Q: What does GGA-PBEsol give for cubic AlPtMgLi (space group No. 216)?
A: The formation energy from the elements is -0.72 eV/atom.

Q: What does r²SCAN give for cubic HgLu3N (space group No. 221)?
A: The formation energy from the elements is -1.10 eV/atom.